Calculated properties

We ran RPBE on r²SCAN geometries on Mg on Pd's site in Pd2Si (space group P-62m) (the lowest of the inequivalent sites) (remark: not checked against measurements) and found that its dissolution energy of Mg with elemental bulk Mg and Pd as reference states is 0.01 eV.
When CH3CH(CH3)OH adsorbed on Ir(111) precovered with 1.9 (Cp) per nm² (1.61 nm² cell) is calculated with rev-vdW-DF2 (remark: this method missed its lab check on clean surfaces; the layer has a lower arrangement that the search missed), the binding energy to the surface (negative if bound) is -0.68 eV.
When Pt adsorbed on free-standing monolayer 1T-HfSe₂ is calculated with r²SCAN+rVV10 with spin–orbit coupling (remark: depends on the cell's size; such values missed their lab check), the (−1/−2) double acceptor level above the valence band is 1.17 eV, the (−1/−2) double acceptor level below the conduction band is -0.39 eV and the (-1/-2) charge transition level relative to the vacuum level is -4.54 eV.
We ran HSE06 hybrid DFT on Tc_{Ti} in antiferrodistortive strontium titanium trioxide (charge 0, spin 3/2, about C1 symmetry, nucleus: O with 2 Ti at 1.88 to 2.04 Å and 2 Sr at 2.66 to 2.70 Å, 4.4 Å from the atom with the most spin) (remark: some of the distortion may be the host's own) and found that its ¹⁷O HFC principal value Aii (lowest in magnitude) is 0.15 MHz, its intermediate-magnitude principal value of the ¹⁷O hyperfine tensor is 0.16 MHz, its principal component of A(¹⁷O) with the largest absolute value is -0.97 MHz and its core-polarisation term of the isotropic ¹⁷O HFCC is 0.20 MHz.